First-principles data

WRh3 (P63/mmc), (10-10) surface, 4.7 Å film | r2SCAN | γ_surf 2.6 J/m2
ordered Hg0.2Zn0.8Se0.2Te0.8(11-20) slab (R3m, #160), 4.3-Å-thick slab | WC (remark: doubtful: it includes the strain energy of another functional's geometry) | γ_surf 0.3 J/m2
Mo1 V1(100) slab (P4/nmm, #129), 12.2-Å-thick slab | r2SCAN+D3(BJ)+SOC (remark: doubtful: it includes the strain energy of another functional's geometry) | γ_surf 3.9 J/m2
Sc1 Te1 Zr1(001) slab (P4/nmm, #129), 7.9-Å-thick slab | HISS (remark: doubtful: it includes the strain energy of another functional's geometry) | γ_surf 1.2 J/m2
Co1 Ge1(100) slab (Pnma, #62), 10.7-Å-thick slab | r2SCAN (remark: doubtful: the reference from which the result counts may be unsound) | γ_surf 1.9 J/m2
Cu2 Y3 Zn4(001) slab (C2/m, #12), 7.6-Å-thick slab | PBEsol | γ_surf 1.2 J/m2
Cu1 Ni2 Zr1(100) slab (I4/mmm, #139), 7.6-Å-thick slab | PBEsol | γ_surf 2.2 J/m2
scrutinyite-type SnO2(110) slab, 7.3-Å-thick slab | HSE06 | γ_surf 1.3 J/m2
Pd1 Pt1 Se2 Te2(010) slab (P21/c, #14), 16.3-Å-thick slab | rSCAN (remark: doubtful: it includes the strain energy of another functional's geometry) | γ_surf 0.3 J/m2
Cu1 O1 S1 Sc1(100) slab (P4/nmm, #129), 14.4-Å-thick slab | r2SCAN+D3(BJ)-ATM (remark: doubtful: the cells may differ in a second way, such as a distortion that only some of them made, so their differences needn't come from the stated change) | γ_surf 1.0 J/m2
Cu1 O6 V2(110) slab (P-1, #2), 12.8-Å-thick slab | PBEsol | γ_surf 0.7 J/m2
Mo4 Rh1 V5(101) slab (P4/mmm, #123), 8.9-Å-thick slab | HSE06 (remark: doubtful: it includes the strain energy of another functional's geometry) | γ_surf 3.2 J/m2
TaPd5Zn4 (P4/mmm), (110) surface, 4.0 Å film | r2SCAN | γ_surf 1.7 J/m2
N1 O2 Zr6(001) slab (Pnnm, #58), 14.6-Å-thick slab | vdW-DF2 (remark: doubtful: it includes the strain energy of another functional's geometry) | γ_surf 1.5 J/m2
Sc1 Zn6 Zr2(10-10) slab (P6/mmm, #191), 19.2-Å-thick slab | vdW-DF2 (remark: doubtful: it includes the strain energy of another functional's geometry) | γ_surf 1.2 J/m2
Hf2Se3 (P21/m), (010) surface, 3.7 Å film | PBEsol | γ_surf 0.7 J/m2
Co2 Ni1 Pd1(11-20) slab (P-6m2, #187), 6.4-Å-thick slab | EAM (force field) | γ_surf 1.9 J/m2
Ni3Ge (I4/mmm), (100) surface, 7.2 Å film | HSE06 (remark: doubtful: it includes the strain energy of another functional's geometry) | γ_surf 2.0 J/m2
Ge2 Hf1 Ni2(100) slab (I4/mmm, #139), 5.7-Å-thick slab | r2SCAN | γ_surf 1.9 J/m2
Ga4 Ge1 Sb2 Te1(100) slab (I-42m, #121), 6.0-Å-thick slab | HISS (remark: doubtful: it includes the strain energy of another functional's geometry) | γ_surf 0.7 J/m2
Li1 Se2 Tl1 Zn1(010) slab (C2/m, #12), 8.3-Å-thick slab | HSE12+SOC (remark: doubtful: it includes the strain energy of another functional's geometry) | γ_surf 0.3 J/m2
ordered Ga0.6Al0.4As0.6Sb0.4(010) slab (Cm, #8), 4.1-Å-thick slab | r2SCAN+rVV10 | γ_surf 0.7 J/m2
Be1 Hg2 Te3(100) slab (Cmc21, #36), 19.6-Å-thick slab | GAM (remark: doubtful: it includes the strain energy of another functional's geometry) | γ_surf 0.1 J/m2
Co6 Ta1 Ti5(010) slab (Cmmm, #65), 6.3-Å-thick slab | PBEsol | γ_surf 2.0 J/m2